DFT results

GGA-PBE predicts that RuN2 (space group Pnnm) has a density of 7.85 g/cm³, an energy above competing phases of 377 meV/atom, a cohesive energy of 5.40 eV/atom and a states at Fermi level of 0.38 per eV per atom.
r²SCAN+rVV10 gives Li3(TeO3)(OH) (space group P-3m1) a density of 2.77 g/cm³, an energy above competing phases of 27 meV/atom and a cohesive energy of 4.08 eV/atom.